DFT results

| Crystal | Space group | System | Functional | Result | lab value |
|---|---|---|---|---|---|
| SbO2(NO3) | P21/c | - | rev-vdW-DF2 | ΔH_f -0.77 eV atom⁻¹ | - |
| rhombohedral Ni3BaO7 | R-3, no. 148 | (0001) facet, slab: large | the study of adsorption in HSE06 (starting from r2SCAN's structures) | OH adsorption energy (HSE06) 2.60 eV | - |
| triclinic nickel(II) metavanadate | - | (010) facet | the study of adsorption in HSE06 (starting from r2SCAN's structures) | CO adsorption energy (HSE06) -0.02 eV | - |
| PbThCl6 | P-31c | - | r2SCAN+rVV10 | ρ 4.35 g/cm3; energy above the lowest-energy combination of other phases 75 meV/atom; cohesive energy per atom 4.26 eV atom⁻¹ | - |
| rhombohedral ScUC2 | R-3m, no. 166 | - | DFT-r2SCAN | average volume per atom 14.5 A^3/atom | - |
| monoclinic Ba8Sb2Te2S3 | C2/m, no. 12 | (100) facet | r2SCAN+rVV10 | surface formation energy 0.38 J/m2 | - |
| ZnO (zinc(II) oxide) | - | - | DFT-r2SCAN | ρ 5.70 g/cm3; energy above the lowest-energy combination of other phases -968 meV/atom; cohesive energy per atom 3.77 eV atom⁻¹ | density 5.6 g/cm³ (zincite), cohesive energy 174 kcal/mol, or 3.77 eV per atom |
| orthorhombic ordered Ba0.5Sr0.5TaO2N | Pmma, no. 51 | - | r2SCAN+rVV10 | magnetization M 0.00 Bohr magnetons per atom | - |
| orthorhombic PdV2 | Fmmm, no. 69 | H interstitial defect | DFT-r2SCAN | change in the cell's net magnetic moment due to a single hydrogen interstitial 0.01 Bohr magnetons | - |
| cubic SnNi3N | Pm-3m, no. 221 | (210) facet, spin-paired calculation | DFT-r2SCAN | surface formation energy 0.79 J/m2 | - |
| trigonal CdBiSbO6 | P312, no. 149 | - | DFT-HSE06 | calculated E_g (direct) 2.70 eV; calculated E_gap with SO coupling 2.38 eV; ρ 7.37 g/cm3; energy above the lowest-energy combination of other phases 76 meV/atom | - |
| Ba3CaTi4O12 | Im-3m | - | DFT-r2SCAN | average surface energy γ_avg of the Wulff particle 0.94 J/m2; percentage of total facet area from the dominant form in the equilibrium morphology 83 %; equilibrium crystal shape (ECS) flatness 1; elongation of the Wulff shape 1; sphericity Ψ of the equilibrium particle shape 0.96; formation energy of a 5 nm nanoparticle -3.295 eV atom⁻¹ | - |
| hexagonal In2CaP2 | P63/mmc, no. 194 | - | HSE06+D3 | calculated E_gap 1.27 eV | - |
| kappa-phase W4Hf9S | - | - | DFT-HSE06 | calculated E_gap 0.00 eV | - |
| Be5O4Te | P-421m | (001) surface | DFT-r2SCAN | surface formation energy 0.04 J/m2 | - |
| monoclinic MgAg2SiO4 | Pc, no. 7 | - | r2SCAN+rVV10 | ΔH_f -1.97 eV atom⁻¹ | - |